When rubidium phosphate (Pnma, no. 62) is calculated with r²SCAN, the EFG tensor eigenvalue V$_{zz}$ for P is -0.43 ×10²¹ V/m² and the electric field gradient asymmetry η at the phosphorus nucleus is 0.98.
When BaFe$_3$Ge$_2$ (P6$_3$/mmc, no. 194) is calculated with r²SCAN, the abs. cross section per particle volume (small sphere in water, 400–700 nm) is 22 μm²/μm³ and the abs. cross section per particle volume (small sphere in water, 700–1350 nm) is 7.4 μm²/μm³.